At the MEAM (force field) level, Fe2Co3Ni3 (P-4m2) (-2.4% biaxial strain in the (001) plane) shows a volume of 11 Å³ per atom. At the LDA level, GeSiN2O (P21) (-2.4% biaxial strain in the (001) plane) shows a volume of 12 Å³ per atom.